Simulation summary

formula & space group & system & functional & remark & highest zone-center phonon [cm-1] \\
\hline
tetragonal CHN & I4mm & at 1.5 GPa & HSE06+D3 & without LO-TO splitting & 3201 \\
Al$_4$FeSc$_2$Si$_2$ & I4/mmm, No. 139 & - & PBEsol & without LO-TO splitting & 404 \\